{"formula": "VCoGe", "sg": "F-43m", "xc": "rMS-RPBEl", "hole mass (harmonic mean over directions) [m_e]": 1.386, "energy relative to the P4/nmm structure [meV/atom]": -362.4}
{"formula": "C2HgN2", "sg": "I-42d", "case": "+4.5% shear strain between [110] and [001]", "xc": "rev-vdW-DF2", "remark": "doubtful: it relaxed to a cell whose proportions differ from the given one's by over 8%", "hole mass (harmonic mean over directions) [m_e]": 2.081, "energy relative to the unstrained cell [meV/atom]": 0.469, "shear stress [GPa]": 0.171}
{"formula": "strontium hexafluorogermanate (SrGeF6)", "sg": "Fm-3m", "xc": "r2SCAN", "remark": "doubtful", "hole mass (harmonic mean over directions) [m_e]": 6.626}
{"formula": "ordered Mg0.5Cd0.5S0.75Se0.25", "sg": "Cmm2", "xc": "LDA", "hole mass (harmonic mean over directions) [m_e]": 0.429}
{"formula": "BaMgAg2As2O8", "sg": "P-3", "xc": "PBEsol", "remark": "doubtful", "hole mass (harmonic mean over directions) [m_e]": 1.788}
{"formula": "SnZrO3", "sg": "P4mm", "xc": "r2SCAN", "hole mass (harmonic mean over directions) [m_e]": 0.544}
{"formula": "Ba5SnS6", "sg": "C2/m", "xc": "AK13", "remark": "doubtful", "hole mass (harmonic mean over directions) [m_e]": 1.798}
{"formula": "YSc2In2N5", "sg": "C2/c", "xc": "r2SCAN", "remark": "doubtful", "hole mass (harmonic mean over directions) [m_e]": 0.872}
{"formula": "C4H10", "sg": "P21/c", "case": "-3.6% biaxial strain in the (001) plane, other dimensions held", "xc": "r2SCAN+D3(BJ)", "remark": "doubtful: two programs disagree under rVV10", "hole mass (harmonic mean over directions) [m_e]": 3.278}
{"formula": "C14H4S12", "sg": "P-1", "xc": "rVV10", "remark": "doubtful", "hole mass (harmonic mean over directions) [m_e]": 1.405}
{"formula": "AuAlSe2", "sg": "R-3m", "xc": "PBEsol", "hole mass (harmonic mean over directions) [m_e]": 0.487, "shear modulus (Hill average) [GPa]": 20.55, "Young's modulus (Hill average) [GPa]": 55.97, "elastic constant C11 [GPa]": 86.79, "elastic constant C12 [GPa]": 30.99}
{"formula": "zinc silicate-II", "case": "ε_[001] = -3%, uniaxial", "xc": "TPSS", "hole mass (harmonic mean over directions) [m_e]": 2.677}
{"formula": "Bi3SbS3", "sg": "P21/m", "case": "+2% biaxial strain in the (100) plane", "xc": "LDA", "hole mass (harmonic mean over directions) [m_e]": 0.341}
{"formula": "gallium(III) oxide (Ga2O3)", "sg": "Pnma", "case": "+2.25% [100] uniaxial strain, lateral dimensions fixed", "xc": "r2SCAN+D3(BJ)", "hole mass (harmonic mean over directions) [m_e]": 3.579, "energy relative to the unstrained cell [meV/atom]": 4.859, "uniaxial stress, positive in tension [GPa]": 6.546}
{"formula": "RbPbRhF6", "sg": "F-43m", "case": "P = 4 GPa", "xc": "WC", "hole mass (harmonic mean over directions) [m_e]": 4.986}
{"formula": "HfSn3S6Se2", "sg": "P3m1", "xc": "SOGGA", "hole mass (harmonic mean over directions) [m_e]": 0.496}
{"formula": "Ba3Lu2S6", "sg": "I4/mmm", "xc": "LAK", "hole mass (harmonic mean over directions) [m_e]": 0.759}
{"formula": "gallium niobate (GaNbO4)", "sg": "C2/m", "case": "(001)-plane biaxial strain: +1.5%", "xc": "PBEsol", "remark": "doubtful", "hole mass (harmonic mean over directions) [m_e]": 2.730}
{"formula": "YLuC3N6", "sg": "R3", "xc": "r2SCAN", "hole mass (harmonic mean over directions) [m_e]": 1.060, "median energy of the optical transitions [eV]": 7.178}
{"formula": "C26H10F2N4S2", "sg": "P-1", "case": "P = 1 GPa", "xc": "LAK", "remark": "doubtful", "hole mass (harmonic mean over directions) [m_e]": 1.697}
{"formula": "triclinic tetrathiafulvalene (C6H4S4)", "case": "P = 4.5 GPa", "xc": "PBEsol+D3", "hole mass (harmonic mean over directions) [m_e]": 1.664}
{"formula": "ZnMn2SnO6", "sg": "R3", "case": "ferromagnetic", "xc": "HSE06", "hole mass (harmonic mean over directions) [m_e]": 0.764, "largest spin moment on one atom [μB]": 4.438}
{"formula": "K5AgAs2", "sg": "R-3m", "xc": "PBEsol", "remark": "doubtful", "hole mass (harmonic mean over directions) [m_e]": 2.292}
{"formula": "ordered SnS1.5Se0.5", "sg": "C2/m", "case": "(001)-plane biaxial strain: +2%", "xc": "rev-vdW-DF2", "hole mass (harmonic mean over directions) [m_e]": 0.887, "energy relative to the unstrained cell [meV/atom]": 4.250, "mean in-plane stress, positive in tension [GPa]": 1.405}